DFT results

Formula, Symmetry, System, Method, Remark, Result
Sb2Se2Te, "R3m, #160", "bromine-on-tellurium substitution, 1/7 substitution", r2SCAN+D3(BJ), -, calculated max. energy gap near EF 0.581 eV; calculated energy gap between occupied and unoccupied states 0.000 eV
Cd8S7SeTe2Zn2, "C2, #5", -, DFT-PBEsol, -, heat of formation -0.56 eV atom⁻¹
HfS6Zr2, "R-3, #148", "tin-on-hafnium substitution, 1/4 substitution", r2SCAN+D3(BJ), -, lattice constant a 6.343 Å; c 17.60 Å; average distance from the dopant site to its 6 nearest neighbors 2.566 Å; ΔV_atom/V_atom 0.468 %
MoRu4Ni3, Pmm2, "Fe substituting for Ru (next to 4 Mo, 4 Ni and 4 Ru), 1 in 16", PBEsol+DMFT, -, largest long-lived d-shell local moment in the paramagnetic state 0.953 μ_B; maximum instantaneous local moment of a d shell 2.035 μ_B
Rb2NaMnF6, -, "(100) film, about 12 Å thick, with Cl for the outermost F", DFT-r2SCAN, -, maximum site-projected spin moment 3.579 μ_B
LaMg2Pd(010) slab, "Cmcm, #63", slab thickness = 10.4 Å, DFT-HSE06, -, calculated band gap 0.00 eV
POF, P21, "neutral F vacancy, 36-atom cell, from the pure elements", rVV10, -, formation energy E_f 4.40 eV
Ga3Zn3Zr2, "Pmmm, #47", "neutral missing zinc atom (site 1 of 3), 32 atoms per supercell, pure elements as reference", DFT-HSE06, doubtful: it includes the strain energy of another functional's geometry, formation energy E_f 1.78 eV
BrOSc, -, "neutral missing bromine atom in a sheet, periodic cell with 24 atoms", DFT-r2SCAN, -, total spin magnetic moment of the cell 1 μ_B; maximum site-projected spin moment 0.210 μ_B
Nb2Pd, "Fmmm, #69", "tungsten-on-niobium substitution, 1/18 substitution", DFT (LDA), doubtful: it includes the strain energy of another functional's geometry, substitution energy E_sub 0.31 eV
SSeTeZn3, "Imm2, #44", -, PET-OMAD-S (machine-learned potential), -, wavenumber of the lowest-lying optical phonon at the Brillouin zone centre (negative if imaginary) 52.84 cm-1
thortveitite-type O7Si2Y2, -, "scandium-on-yttrium substitution, 1/6 substitution", DFT-r2SCAN, -, lattice constant a 6.826 Å; b 8.888 Å; c 4.716 Å; average distance from the dopant site to its 6 nearest neighbors 2.128 Å; ΔV_atom/V_atom -2.341 %
AgPt12Zn3, "P4/mmm, #123", "neutral missing platinum atom (site 4 of 5), 32 atoms per supercell, pure elements as reference", r2SCAN+SOC, doubtful: it includes the strain energy of another functional's geometry, formation energy E_f 0.89 eV
Br2H2OSZr2, "Pm, #6", -, evGW@r2SCAN, -, calculated band gap 4.09 eV
BiCl6CoTl(11-20) slab, "P312, #149", slab thickness = 6.7 Å, DFT-r2SCAN, -, calculated band gap 1.97 eV
F2Ra2Te(100) slab, "I4/mmm, #139", slab thickness = 8.9 Å, DFT-PBEsol, -, E_vac − E_VBM 2.31 eV
CuInSn, "R-3m, #166", "neutral hydrogen interstitial, periodic cell with 24 atoms", DFT-r2SCAN, -, max. displacement of host atoms 0.239 Å
Cd2HgSe4Sn, "I-4, #82", -, DFT-r2SCAN, -, me* 0.30 mₑ
ordered HfSe0.5Te1.5, "Pm, #6", "two-dimensional (2D) nanosheet, 1-layer", HSE06+D3(BJ), doubtful, calculated lowest direct band-gap energy E_dir 0.370 eV
Sc15Mo3N16F2, C2, middle pair, r2SCAN+SOC, doubtful: it includes the strain energy of another functional's geometry, E_int of the pair (< 0 for attraction) 0.922 eV
Bi2InTe4, "R-3m, #166", "neutral tellurium-on-indium antisite defect, periodic cell with 28 atoms", HSE06+D3(BJ), -, average DOS within approximately ±0.4 eV of the Fermi level 0.280 states/eV per atom
Al3AsGaSb3, "P3m1, #156", "neutral antimony-on-arsenic antisite defect, 32 atoms per supercell, pure elements as reference", optB86b-vdW, doubtful: it includes the strain energy of another functional's geometry, formation energy E_f 0.31 eV
Mg3Nb6O11, P-3m1, "Ta substituting for Nb, 1 in 12", DFT-r2SCAN, -, calculated max. energy gap near EF 0.446 eV; calculated energy gap between occupied and unoccupied states 0.446 eV
VRh, Cmmm, "(100) surface, 11.5 Å film", r2SCAN+SOC, -, workfunction 4.58 eV
Ba3Cu3Si2, "R-3m, #166", "neutral copper-on-silicon antisite defect, 32 atoms per supercell, pure elements as reference", DFT-HSE06, doubtful: it includes the strain energy of another functional's geometry, formation energy E_f 2.08 eV
Hf2N(10-10) slab, "P-3m1, #164", slab thickness = 8.3 Å, DFT-PBEsol, -, surface energy σ 2.79 J m-2
Bi2In3Sr2(100) slab, "C2/m, #12", slab thickness = 16.8 Å, DFT-r2SCAN, -, surface energy σ 0.38 J m-2
AuIn2La3Mg3, "P-62m, #189", -, PET-OMat-S (machine-learned potential), -, heat of formation -0.50 eV atom⁻¹
Ag5In3, P3m1, "Pt substituting for Ag (site 3 of 5), 1 in 20", DFT-PBEsol, doubtful, substitution energy E_sub 0.20 eV
Zr5BN4, I4/m, -, DFT-r2SCAN, -, lattice constant a 7.358 Å; c 4.631 Å
AlCa6Zn, "C2/m, #12", -, WC, -, average DOS within approximately ±0.4 eV of the Fermi level 0.833 states/eV per atom
CoNi2Pt2Si4, -, "(11-20)-oriented slab, ca. 8 Å thick, outermost cobalt exchanged for molybdenum", N12, -, workfunction 4.58 eV